Task: estimate the r2SCAN+rVV10 with HSE06 band edges result for an Al_Si center in olivine-type Ca2SiSe4 (in the growth that favours it most) (remark: further charges may be stable).
Answer: E_f(q = +1, EF = E_VBM) 1.18 eV, E_f(q = 0, EF = E_VBM) 1.05 eV and E_f(q = -1, EF = E_VBM) 1.78 eV

Q: What does r2SCAN with HSE06 band edges give for a Ti_Si center in 15R-SiC (R3m) (site 3a at 0 0 0.27, in the growth that favours it most)?
A: The E_f(q = 0, EF = E_VBM) is 2.37 eV, the E_f(q = -1, EF = E_VBM) is 5.54 eV and the E_f(q = -2, EF = E_VBM) is 9.07 eV.